When the (110) surface of Cu2Al2SeS3 [C2] (ending in Cu over S, from the bulk band edges) is calculated with r²SCAN, the electron affinity is 3.4 eV.